Calculated properties

Crystal  Space group  System  Method  Volume [Å³/atom]
MgCdSi2P4  I-4  -1.2% biaxial strain parallel to (001)  HISS  20.6
HfZrGe  P4/nmm  -  DFT (PBEsol)  19.4